Computed values

| compound | symmetry | case | method | result |
|---|---|---|---|---|
| MoSiC2 | No. 186 | - | PBEsol | density 5.350 g/cm³; mean distance to the nearest neighbour 1.928 Å; lattice constant a 3.088 Å; lattice constant c 11.13 Å; mean distance from the Mo site to its 4 nearest neighbours 2.039 Å |
| Sr3ZnFe2O6 | No. 123 | - | PBEsol | density 5.663 g/cm³; mean distance to the nearest neighbour 2.112 Å; lattice constant a 3.914 Å; lattice constant c 10.26 Å; mean distance from the Zn site to its 4 nearest neighbours 1.957 Å |
| Ca3In | No. 225 | ε_biax = +1% in the (001) plane | r2SCAN | density 2.969 g/cm³; mean distance to the nearest neighbour 3.495 Å; shortest distance from Ca to its first shell of neighbours 3.495 Å; longest distance from Ca to its first shell of neighbours 3.495 Å; strain normal to the (001) plane -1.179 % |
| TiWRu2 | No. 51 | - | PBE | density 12.18 g/cm³; mean distance to the nearest neighbour 2.608 Å; lattice constant a 4.382 Å; lattice constant b 2.998 Å; lattice constant c 9.005 Å; mean distance from the W site to its 14 nearest neighbours 2.889 Å |
| BaTa3O6 | R3m | - | PBEsol | density 10.57 g/cm³; mean distance to the nearest neighbour 2.113 Å; lattice constant a 12.18 Å; lattice constant c 2.848 Å; mean distance from the Ta site to its 6 nearest neighbours 2.111 Å |
| TiW3Al2C2 | P-6m2 | - | PBEsol | density 10.70 g/cm³; mean distance to the nearest neighbour 2.272 Å; lattice constant a 2.988 Å; lattice constant c 27.18 Å |
| Pb5HgS6 | No. 187 | - | r2SCAN | density 6.319 g/cm³; mean distance to the nearest neighbour 2.796 Å; lattice constant a 4.975 Å; lattice constant c 17.52 Å; mean distance from the Pb site to its 4 nearest neighbours 2.876 Å |
| InGaAlP3 | No. 156 | - | PBE | density 3.721 g/cm³; mean distance to the nearest neighbour 2.411 Å; lattice constant a 3.995 Å; lattice constant c 9.827 Å; mean distance from the P site to its 4 nearest neighbours 2.452 Å |
| ordered Hf0.5Zr0.5O2 | No. 7 | - | r2SCAN | density 8.253 g/cm³; mean distance to the nearest neighbour 2.061 Å; lattice constant a 5.043 Å; lattice constant b 5.253 Å; lattice constant c 5.069 Å; β of the conventional cell 90.43 ° |
| ScGa2Y3N6 | No. 12 | - | r2SCAN | density 5.967 g/cm³; mean distance to the nearest neighbour 2.278 Å; lattice constant a 5.728 Å; lattice constant b 9.881 Å; lattice constant c 5.607 Å; β of the conventional cell 110.2 ° |
| ordered Zr0.5Hf0.5Si | No. 47 | - | PBEsol | density 7.816 g/cm³; mean distance to the nearest neighbour 2.722 Å; lattice constant a 3.827 Å; lattice constant b 3.872 Å; lattice constant c 4.672 Å; mean distance from the Hf site to its 12 nearest neighbours 2.925 Å |
| Ga2ZnSnO6 | No. 187 | - | PBEsol | density 6.040 g/cm³; mean distance to the nearest neighbour 1.978 Å; lattice constant a 3.341 Å; lattice constant c 11.93 Å; mean distance from the Ga site to its 3 nearest neighbours 2.015 Å |
| PdNi3Al4 | No. 123 | - | PBEsol | density 6.568 g/cm³; mean distance to the nearest neighbour 2.504 Å; lattice constant a 2.886 Å; lattice constant c 11.86 Å; mean distance from the Pd site to its 14 nearest neighbours 2.769 Å |
| NbTiSiGe | No. 6 | - | LDA | density 6.661 g/cm³; mean distance to the nearest neighbour 2.510 Å; lattice constant a 5.022 Å; lattice constant b 3.682 Å; lattice constant c 6.512 Å; β of the conventional cell 90.16 ° |
| AlNO4 | No. 154 | - | PBEsol | density 2.958 g/cm³; mean distance to the nearest neighbour 1.439 Å; lattice constant a 4.413 Å; lattice constant c 10.48 Å; mean distance from the N site to its 4 nearest neighbours 1.370 Å |
| ZrTiMoN3 | No. 156 | - | PBEsol | density 7.473 g/cm³; mean distance to the nearest neighbour 2.152 Å; lattice constant a 3.068 Å; lattice constant c 7.553 Å; mean distance from the Mo site to its 6 nearest neighbours 2.166 Å |